DFT-PBE run on ScAl2BiO6 (R3) finished: E_mix (ref. Sc3BiO6 and Al3BiO6, both R3) = -27.23 meV atom⁻¹